{"formula": "CuBS₂", "sg": "P2₁", "xc": "GGA-PBEsol", "avg. NN distance at the Cu site (5 neighbors) [Å]": 2.292}
{"formula": "BaCu2SnS2Se2", "sg": "C2", "xc": "GGA-PBEsol", "avg. NN distance at the Cu site (5 neighbors) [Å]": 2.473}
{"formula": "CuTe₂S", "sg": "Cm", "xc": "r²SCAN", "avg. NN distance at the Cu site (5 neighbors) [Å]": 2.599}